First-principles data

substitutional Ni on the Al site at the Σ3 (111)[1-10] symmetric tilt grain boundary of CsCl-type NiAl (one antisite atom per 0.57 nm²) was studied in r²SCAN (remark: not checked against measurements), where its lowest segregation energy, referenced to a substitutional site in bulk NiAl (negative values favour segregation) equals -0.08 eV.